Simulation summary

r²SCAN predicts that Hf3SnC2 in P63/mmc has a states at the Fermi level per eV per atom of its element (Hf 5d) of 0.39, a states at the Fermi level per eV per atom of its element (Sn 5s) of 0.020, a states at the Fermi level per eV per atom of its element (Sn 5p) of 0.17 and a states at the Fermi level per eV per atom of its element (C 2p) of 0.057.

r2SCAN+rVV10 gives N4I in #33 a states at the Fermi level per eV per atom of its element (N 2p) of 0.00 and a states at the Fermi level per eV per atom of its element (I 5p) of 0.23.